Calculated properties

C18H14O in P-1, no. 2 / HSE06 / theoretical band gap 2.56 eV